DFT results

CdS/InP interface, coherently strained to (110)-oriented InP; HSE06+SOC; valence band offset Ev(CdS) − Ev(InP) -0.910 eV; calculated band gap of CdS 2.087 eV; calculated band gap of InP 1.384 eV [experiment: the interface of InP with CdS: valence band offset = 0.77 eV (in size, (100) face, crystalline CdS on InP(100), photoemission)]
WC(101̄0) (P6̄m2) on Sc₄C₃(110) (I4̄3d); r2SCAN+rVV10 (remark: this method failed a lab check: work of separation); ideal work of separation (W_sep) 3.13 J m-2
Si₀.₂₈₁₂₅Ge₀.₇₁₈₇₅/Ge interface, coherently strained to (001)-oriented Si; HSE06+SOC; conduction band offset Ec(Ge) − Ec(Si₀.₂₈₁₂₅Ge₀.₇₁₈₇₅) 0.133 eV; valence band offset Ev(Si₀.₂₈₁₂₅Ge₀.₇₁₈₇₅) − Ev(Ge) -0.309 eV; calculated band gap of Si₀.₂₈₁₂₅Ge₀.₇₁₈₇₅ 0.630 eV; calculated band gap of Ge 0.455 eV
Nb₅B₆(010) (Cmmm) on MgGeP₂(110) (I4̄2d); r2SCAN+rVV10; minimum distance across the interface d_min 2.11 Å; interface dipole Δ -0.77 eV
C in place of Ge at the interface of PdGe(001) on Ge(111), 1.2×10¹⁴ per cm²; r2SCAN (remark: another sort of site lies lower; the Fermi level reaches a band edge; an idealized interface; this method failed its lab check); electron barrier change due to interface doping, ΦBn(doped) − ΦBn(clean) 0.12 eV
NbIr₃(100) (Pm3̄m) on NbBO₄(110) (I4₁/amd); r2SCAN+rVV10 (remark: this method failed a lab check: work of separation); ideal work of separation (W_sep) 2.36 J m-2
La₀.₅Y₀.₅Al₀.₅Ga₀.₅O₃/NaTaO₃ interface, coherently strained to (001)-oriented NaTaO₃; a dielectric-dependent hybrid+SOC (remark: this method failed a lab check: barrier for electrons); conduction band offset Ec(NaTaO₃) − Ec(La₀.₅Y₀.₅Al₀.₅Ga₀.₅O₃) -2.632 eV
BaS(100) (Fm3̄m) covered by LaMg(100) (Pm3̄m); r2SCAN+rVV10 with HSE06 band edges (remark: this method failed a lab check: a barrier's change between two metals on one substrate); electron barrier height 0.15 eV; hole barrier height 2.92 eV
PbZr₀.₂₅Ti₀.₇₅O₃/NaTaO₃ interface, coherently strained to (001)-oriented PbZr₀.₂₅Ti₀.₇₅O₃; a dielectric-dependent hybrid+SOC (remark: this method failed a lab check: barrier for electrons); conduction band offset Ec(NaTaO₃) − Ec(PbZr₀.₂₅Ti₀.₇₅O₃) 0.502 eV
Sr(111)/LaOBr(001); r2SCAN+rVV10 (remark: this method failed a lab check: a work of adhesion's change between two substrates); separation work 0.33 J m-2; effective work of adhesion min(W_sep, 2γ_metal) 0.33 J m-2; θc 103 degrees
CuAu(101)/anatase-structured TiO₂(101); r2SCAN+rVV10 with HSE06 band edges; electron barrier height 0.25 eV
P21/c As2Se3(010) on R-3m KErS2(10-14); r2SCAN+rVV10 with HSE06 band edges (remark: 4f levels left out); valence band offset Ev(As₂Se₃) − Ev(KErS₂) 0.13 eV; conduction band offset Ec(As₂Se₃) − Ec(KErS₂) -1.10 eV